Calculated properties

crystal & space group & method & energy of mixing from Zr3Ir2RhIn3 and Ti3Ir2RhIn3 in the P-62m structure [meV/atom] \\
\hline
In3RhIr2TiZr2 & Amm2, #38 & PBEsol & 12.89 \\